Computed values

We ran r2SCAN on AlOF (aluminium oxyfluoride) (Pnma, #62) (at 600 K) and found that its κ_L along a is 4.1 W/(m·K), its phonon thermal conductivity along b is 3.5 W/(m·K) and its lattice part of the thermal conductivity along c is 3.4 W/(m·K).